Formula & Theory & Remark & Result \\
\hline
SrIn$_2$O$_4$(100)/WSe$_2$(0001) & r²SCAN+rVV10 & - & W$_{sep}$ 0.62 J/m2; shortest interatomic distance across the interface 2.76 Å; interface dipole 0.60 eV \\
PdSb$_2$(100)/SiB$_3$(100) & r²SCAN+rVV10 & this method failed a lab check: work of separation & W$_{sep}$ 2.81 J/m2 \\
P42/mnm V8N(100) on P42/mnm RuO2(110) & r²SCAN+rVV10 & - & W$_{sep}$ 5.63 J/m2; shortest interatomic distance across the interface 1.84 Å; contact potential V$_c$ -0.69 eV \\
Nd$_2$O$_2$Te(101)/Pb$_3$O$_4$(110) & r²SCAN+rVV10 & - & W$_{sep}$ 0.76 J/m2; shortest interatomic distance across the interface 2.42 Å; interface dipole -0.93 eV \\
P213 CoSi(100) on P-3m1 Sb2Te(0001) & r²SCAN+rVV10 & - & W$_{sep}$ 1.20 J/m2; shortest interatomic distance across the interface 2.45 Å; contact potential V$_c$ 0.30 eV \\
Nb$_2$Se$_3$(10$\bar{1}$)/hexagonal CdS(10$\bar{1}$0) & r²SCAN+rVV10 & this method failed a lab check: work of separation & W$_{sep}$ 0.37 J/m2 \\
CsHgF$_3$(100)/NaO(10$\bar{1}$0) & r²SCAN+rVV10 & - & W$_{sep}$ 1.32 J/m2; shortest interatomic distance across the interface 2.16 Å; interface dipole 1.20 eV \\
Pmc21 AlInN2(100) [wurtzite (11-20)] on R-3m B6P(01-12) & r²SCAN+rVV10 & - & W$_{sep}$ 3.59 J/m2; shortest interatomic distance across the interface 1.52 Å; interface dipole -0.66 eV \\
Pt$_2$Si(100)/ZnSiN$_2$(100) & r²SCAN+rVV10 & this method failed a lab check: work of separation & W$_{sep}$ 2.14 J/m2 \\
Ni$_2$B(110)/tetragonal GeO$_2$(100) & r²SCAN+rVV10 & this method failed a lab check: work of separation & W$_{sep}$ 1.56 J/m2 \\
Cu$_2$ZnGeTe$_4$(001)/Sb$_2$Se$_3$(100) & r²SCAN+rVV10 & - & W$_{sep}$ 0.26 J/m2; shortest interatomic distance across the interface 2.42 Å \\
P63/mmc Ru(0001) on P63/mmc MoTe2(0001) & r²SCAN+rVV10 & this method failed a lab check: work of separation & W$_{sep}$ 1.60 J/m2 \\